Task: estimate the rev-vdW-DF2 result for the band of the C-H stretch of CH bonded to two C and Ta (one mode per cell) at the reacting site after the step RuCp2 → Ru(C5H5)* + C5H5* on bare tantalum (110) substrate (simulation cell of 1.2 nm²) (remark: not checked against measurements; the product may have lower forms).
Answer: infrared intensity (per cell, field normal to the surface) 0.0 km/mol

Task: estimate the r2SCAN+rVV10 result for the reaction B-O + H2S → B-SH + H-O of one molecule with one B-O bond in amorphous Si28B6P4O75 (BPSG, 3 B : 2 P : 14 Si) (product structure for a typical bond of length 1.38 Å, where the B under attack has 3 O neighbors and the departing O has 1 B and 1 P, at 142° to the bond) (remark: the glass is a bond-switching model).
Answer: distance from the attacked B to the leaving O 2.60 Å, distance from the attacked B to the molecule's S 1.82 Å, distance from the molecule's S to the transferred H 3.44 Å and distance from the leaving O to the transferred H 0.98 Å

Q: What does DFT-r2SCAN give for a free-standing (112) slab, 1.13 nm thick, of niobium monoarsenide in I41md (10 atomic planes, different top and bottom terminations (top: Nb), ordered array of 3.2 Cl adatoms per nm² on the upper surface) (remark: not checked against measurements; magnetic here, unlike the bulk, perhaps spuriously)?
A: The adsorption energy per Cl atom (against ½ Cl2, negative if bound, without zero-point energy) is -3.28 eV.

Q: What does HSE06 on r2SCAN geometries give for Si-doped InAlP2 (P-4m2, 1.4×10²¹ cm⁻³, 12.5% of Al sites substituted) (ordered alloy, neutral dopants in a periodic supercell, undoped r2SCAN lattice parameters, without SOC) (remark: not checked against measurements; the sampled k-points may miss some valleys)?
A: The Fermi level above the conduction band edge (undoped host with as many electrons in jellium) is 0.437 eV.

Task: estimate the DFT-r2SCAN result for substitutional nickel on the yttrium site in bixbyite yttrium sesquioxide (6-coordinate Y site, mean Y–O bond length 2.28 Å, spin-only moments 1 μB (charge 0) and 2 μB (charge -1)) (remark: this method missed its lab check).
Answer: transition level above valence band (0/-1) 1.17 eV and transition level below conduction band (0/-1) 3.50 eV

Q: What does CCSD(T) with measured sublimation enthalpies and rev-vdW-DF2's formation energy of the solid give for the reaction Ti(N(CH3)2)2Cl2(g) + 2 SiHCl3(g) + 2 H2(g) → TiSi2(s) + 2 CH3NCH2(g) + 8 HCl(g)?
A: The reaction enthalpy at 298 K is 8.16 eV.

Task: estimate the result of a mean-field microkinetic model on RPBE//rev-vdW-DF2 (worse than guessing on published processes) for thermal ALD of W on W(110) from W((CH3)3CN)2(N(CH3)2)2, then (CH3)3CNH2 (doses: 10 Pa for 2 s then 100 Pa for 10 s, with 5 s purges) (remark: this model missed its lab check; the model has no sink for the precursor's carbon, so any that stays limits growth; no growth of W; that may be false, as this functional puts deposition too far uphill).
Answer: net W growth per cycle (200 °C) 0.00 atoms/nm², net W growth per cycle (300 °C) 0.00 atoms/nm² and net W growth per cycle (400 °C) 0.00 atoms/nm²

Task: estimate the DFT-HSE06 result for a Ga vacancy near the GaAs(110)/HfO2 interface (3.3 Å deep in GaAs at the lower interface 2, GaAs(110)/HfO2, 4 As neighbours) (remark: one site in one model; the defect moves or rebonds away from this site).
Answer: net spin moment (charge state +1) 0.00 μB and shortest distance across the vacancy, As-As (charge state +1) 2.41 Å

Q: What does transition-state theory on PBEsol give for a single Nb atom adsorbed on Pd(100) (remark: the same calculation in r2SCAN+rVV10 missed its lab check on barriers; the adatom is metastable, as it's lower once it enters or rearranges the surface; the prefactor is assumed, and may be tenfold off)?
A: The rate per path of exchange with a surface atom (25 °C) is 2e+07 s⁻¹, the rate per path of exchange with a surface atom (100 °C) is 2.3e+08 s⁻¹, the rate per path of exchange with a surface atom (250 °C) is 3.8e+09 s⁻¹ and the rate per path of exchange with a surface atom (400 °C) is 1.8e+10 s⁻¹.

Task: estimate the PBE0-D3(BJ)/SMD//B3LYP-D4 result for the aqueous oxidation of the Si-H bond of SiH3-H by H2SO5 (3 further explicit waters, etchant at 1 mol/L, its parts already together, one-step oxidation) (remark: this method missed its lab check; the change with temperature is unreliable; B3LYP-D4 and ωB97M-V disagree, so the saddle may be misplaced).
Answer: log10 of the Eyring rate per bond in s⁻¹ (80 °C, 1 mol/L of preassociated etchant) -6.3 and log10 of the Eyring rate per bond in s⁻¹ (130 °C, 1 mol/L of preassociated etchant) -4.7

Q: What does ωB97M-V//r2SCAN+rVV10 give for the ligand transfer F* + SiCl(CH3)3 → Cl* + SiF(CH3)3, which hands Cl to a top Sc atom (originally bonded to 5 F) on five-coordinate site of ScF3(100) (cell area 1.62 nm²) (remark: r2SCAN+rVV10 missed its lab check on barriers)?
A: The activation barrier (from the adsorbed state) is 0.65 eV, the transition-state energy (relative to the separated reactants) is -0.43 eV and the reverse barrier (from the adsorbed products) is 0.81 eV.

Task: estimate the r2SCAN+rVV10 on rev-vdW-DF2 geometries result for an ordered monolayer of the carboxylic acid C7H5F9O2 (R-COOH → RCOO* + H*, R = 1H,1H,2H,2H-perfluorohexyl, H* on a surface anion) on bare (-111)-oriented monoclinic ZrO2 surface (Γ = 3.38 molecules nm⁻², 3/cell) (remark: not checked against measurements).
Answer: reaction energy per molecule (from the uncoated surface and the gas, negative if favourable) -2.85 eV